compound & functional & remark & electronic contribution to the film's out-of-plane dielectric constant \\
\hline
cubic RuAl(111) covered by rhombohedral Ga2O3(0001), which rearranged & r2SCAN+rVV10 & carriers leaked into the film; this method missed its lab check & 4.12 \\
P42/nmc ZrO2(101) on Fm-3m Pd(111) & r2SCAN+rVV10 & this method missed its lab check & 5.12 \\